First-principles data

Tl2BiF5 (Immm) by r2SCAN shifted to the HSE06 gap -> real part of the refractive index for E ∥ a at 589 nm 1.83, refractive index along the b axis at 589 nm 1.81, nc(589 nm) 1.89
KCdBe2F8 (C2/m) by r2SCAN shifted to the HSE06 gap -> refractive index along the b axis at 589 nm 1.42, real part of the refractive index for E ∥ a at 589 nm 1.45, refractive index n for 589 nm light polarised normal to (001) 1.99
AgBiOSe (Pca21) by r2SCAN shifted to the HSE06 gap -> real part of the refractive index for E ∥ a at 589 nm 3.89, refractive index along the b axis at 589 nm 3.58, nc(589 nm) 3.87
Rb2Li14Pb3O14 (Immm) by r2SCAN shifted to the HSE06 gap -> real part of the refractive index for E ∥ a at 589 nm 1.93, refractive index along the b axis at 589 nm 1.89, nc(589 nm) 1.89
Cu3MoO5(SO4) (Pnma) by r2SCAN shifted to the HSE06 gap -> real part of the refractive index for E ∥ a at 589 nm 1.98, refractive index along the b axis at 589 nm 2.03, nc(589 nm) 2.04
HgPuH2Cl8 (P-1) by r2SCAN+rVV10 shifted to the HSE06 gap -> n (λ = 589 nm, E at 37° to a) 1.83, principal refractive index at 589 nm (39° from b) 1.88, principal index of refraction at λ = 589 nm with vibration direction 18° from c 2.00
C15H12N4S (P-1) by r2SCAN+rVV10 shifted to the HSE06 gap -> principal refractive index at 589 nm (27° from b) 1.64, n (λ = 589 nm, E at 54° to a) 1.82, principal index of refraction at λ = 589 nm with vibration direction 18° from c 2.18
KNaWF6 (P-31c) by r2SCAN+U shifted to the HSE06 gap -> real part of the refractive index at 589 nm with the electric field perpendicular to c 1.46, nc(589 nm) 1.45
NaPb2BiBr8 (P2/m) by r2SCAN+rVV10 shifted to the HSE06 gap -> principal index of refraction at λ = 589 nm with vibration direction 35° from c 2.29, refractive index along the b axis at 589 nm 2.29, n (λ = 589 nm, E at 35° to a) 2.31
C7H5FO2 (P2_1/c) by r2SCAN+rVV10 shifted to the HSE06 gap -> refractive index along the b axis at 589 nm 1.59, n (λ = 589 nm, E at 36° to a) 1.85, principal index of refraction at λ = 589 nm with vibration direction 22° from c 1.99
Cd3TeSe2 (Fdd2) by r2SCAN+rVV10 shifted to the HSE06 gap -> real part of the refractive index for E ∥ a at 589 nm 2.78, refractive index along the b axis at 589 nm 2.79, nc(589 nm) 2.78
MnGa2Cl8 (C2/m) by r2SCAN+U+rVV10 shifted to the HSE06 gap -> refractive index along the b axis at 589 nm 1.73, principal index of refraction at λ = 589 nm with vibration direction 35° from c 1.78, n (λ = 589 nm, E at 31° to a) 1.80
C18H12CuKN2O2 (P-1) by r2SCAN+rVV10 shifted to the HSE06 gap -> n (λ = 589 nm, E at 20° to a) 1.91, principal index of refraction at λ = 589 nm with vibration direction 31° from c 2.02, principal refractive index at 589 nm (50° from b) 2.73
C6H3KN2O4 (Cc) by r2SCAN+rVV10 shifted to the HSE06 gap -> n (λ = 589 nm, E at 41° to a) 1.46, refractive index along the b axis at 589 nm 1.85, principal index of refraction at λ = 589 nm with vibration direction 43° from c 1.85
CaICl2 (P-1) by r2SCAN+rVV10 shifted to the HSE06 gap -> n (λ = 589 nm, E nearly ⊥ ab) 1.68, n (λ = 589 nm, E at 14° to a) 1.79, principal refractive index at 589 nm (15° from b) 2.04
C10H17NO5S (C2) by r2SCAN+rVV10 shifted to the HSE06 gap -> refractive index along the b axis at 589 nm 1.61, principal index of refraction at λ = 589 nm with vibration direction 7° from c 1.69, refractive index at 589 nm for light polarized almost perpendicular to the bc plane 1.75
Rb2LiTiSb2 (Ibam) by r2SCAN+rVV10 shifted to the HSE06 gap -> real part of the refractive index for E ∥ a at 589 nm 3.07, refractive index along the b axis at 589 nm 2.82, nc(589 nm) 3.84
Rb3MgH5 (I4/mcm) by r2SCAN shifted to the HSE06 gap -> real part of the refractive index at 589 nm with the electric field perpendicular to c 1.66, nc(589 nm) 1.67
Bi2Ge2Te5 (R3m) by r2SCAN+rVV10 shifted to the HSE06 gap -> real part of the refractive index at 589 nm with the electric field perpendicular to c 6.31, nc(589 nm) 6.04
Ca3Dy2UN6 (C2/m) by r2SCAN shifted to the HSE06 gap -> refractive index n for 589 nm light polarised normal to (001) 2.61, real part of the refractive index for E ∥ a at 589 nm 2.77, refractive index along the b axis at 589 nm 2.77
CsPrZnTe3 (Cmcm) by r2SCAN+rVV10 shifted to the HSE06 gap -> real part of the refractive index for E ∥ a at 589 nm 3.08, refractive index along the b axis at 589 nm 2.66, nc(589 nm) 2.93
Ca2IBr3 (R-3m) by r2SCAN+rVV10 shifted to the HSE06 gap -> real part of the refractive index at 589 nm with the electric field perpendicular to c 1.85, nc(589 nm) 1.83
K2Cr2US6 (C2/m) by r2SCAN shifted to the HSE06 gap -> refractive index n for 589 nm light polarised normal to (001) 2.20, refractive index along the b axis at 589 nm 2.63, real part of the refractive index for E ∥ a at 589 nm 2.75
CaLaGa3OS6 (P2_1) by r2SCAN shifted to the HSE06 gap -> refractive index along the b axis at 589 nm 2.28, nc(589 nm) 2.28, real part of the refractive index for E ∥ a at 589 nm 2.38